DFT results

| formula | symmetry | case | theory | remark | result |
|---|---|---|---|---|---|
| Ag4WO5 | #87 | +2% biaxial strain in the (001) plane | r²SCAN | - | calculated band gap 0.2 eV |
| Ruddlesden-Popper Sr2FeO4 | - | spins up-up-down-down | GGA-PBEsol | - | calculated band gap 0.0 eV |
| kesterite Cu2CdGeSe4 | #82 | - | GGA-PBEsol | - | volume 23 Å³ per atom |
| Mn2GeCl6 | C2/m | spins parallel | DFT-LDA | - | largest spin moment on one atom 4.458 μB |
| HfV2N2 | #71 | - | PET-OMAD-S (machine-learned potential) | - | bulk modulus 207 GPa |
| KMoOsO6 | #163 | - | r²SCAN | doubtful | magnetic moment 0.3 μB per atom |
| ordered Zr0.2Ti0.8Se2 | #164 | at 1 GPa | r2SCAN+rVV10 | - | calculated band gap 0.0 eV |
| CuHg2GaTe4 | #121 | - | TM | - | calculated band gap 0.0 eV |
| CaC2 | #139 | -1.2% biaxial strain in the (110) plane | GGA-PBEsol | - | strain normal to the (110) plane 0.416 % |
| Rb2TaBr2I4 | #139 | - | r²SCAN | - | density 4.757 g/cm³; mean distance to the nearest neighbour 2.961 Å; lattice constant a 8.273 Å; lattice constant c 10.40 Å; mean distance from the Ta site to its 6 nearest neighbours 2.718 Å |
| AgBC4N4 | #215 | - | r²SCAN | - | electron effective mass 2.55 electron masses |
| chalcopyrite MgSiAs2 | - | -4.5% biaxial strain in the (100) plane | optB86b-vdW | - | volume 23 Å³ per atom |